Computed values

According to harmonic transition-state theory on RPBE//rev-vdW-DF2, CH<sub>3</sub>OH* → CH<sub>2</sub>OH* + H* on Mo(110) precovered with 1.8 CH<sub>2</sub>CHCHCH<sub>2</sub>/nm² (1.12 nm² cell) (remark: the layer has a lower arrangement that the search missed) has a log10(k<sub>f</sub>/s⁻¹) at 200 °C of 3.7, a log10(k<sub>f</sub>/s⁻¹) at 300 °C of 5.2, a log10(k<sub>f</sub>/s⁻¹) at 400 °C of 6.3 and a lg(k<sub>rev</sub>/s⁻¹) at 300 °C, site-normalised, unit coverages of 1.2.
According to harmonic transition-state theory on optB88-vdW//rev-vdW-DF2, the reaction Rh(acac)3* → Rh(CH3C(O)CHC(CH2)O)(acac)2* + H* on Rh(111) precovered with 15.9 Zn per nm² (1.57 nm² cell, acac: acetylacetonate) (remark: the same calculation in rev-vdW-DF2 missed its lab check on clean surfaces' barriers; may be too fast, as any rise to the separated fragments isn't counted) has a log10(k<sub>f</sub>/s⁻¹) at 200 °C of -4.4, a log10(k<sub>f</sub>/s⁻¹) at 300 °C of -1.6, a log10(k<sub>f</sub>/s⁻¹) at 400 °C of 0.4 and a log10 of the reactive sticking probability at 300 °C of -14.5.
According to harmonic transition-state theory on rev-vdW-DF2, the reaction IrCp(CO)2* + H* → Ir(CO)2* + CpH* on Ir(100) (remark: this method missed its lab check on barriers; an adsorbate's ring lies on the surface, and has nearly left its metal; the path may rise further; only an estimate, as no saddle converged) has a log10 of the forward rate constant in site⁻¹ s⁻¹ at 200 °C and unit coverages of 0.4, a log10 of the forward rate constant in site⁻¹ s⁻¹ at 300 °C and unit coverages of 2.6 and a log10 of the forward rate constant in site⁻¹ s⁻¹ at 400 °C and unit coverages of 4.1.
According to harmonic transition-state theory on RPBE//rev-vdW-DF2, the surface step HCOOH* → HCO* + OH* on Ru (0001) precovered by 1.3 (Cp) per nm² (1.59 nm² cell) has a log10(k<sub>f</sub>/s⁻¹) at 200 °C of 7.0, a log10(k<sub>f</sub>/s⁻¹) at 300 °C of 7.9 and a log10(k<sub>f</sub>/s⁻¹) at 400 °C of 8.6.